Calculated properties

We ran DFT-r2SCAN on Ag₂SbAlTe₄ (C2) and found that its energy of formation is -0.18 eV/atom. We ran r2SCAN-L on Ta6C3N (R3) (remark: doubtful: it includes the strain energy of another functional's geometry) and found that its energy of formation is -0.73 eV/atom. When Sr₄N₂FI (R-3m) is calculated with AM05 (remark: doubtful: it includes the strain energy of another functional's geometry), the energy of formation is -1.77 eV/atom. When Sr2MgSe3 (Immm) is calculated with DFT-HSE06, the energy of formation is -1.90 eV/atom.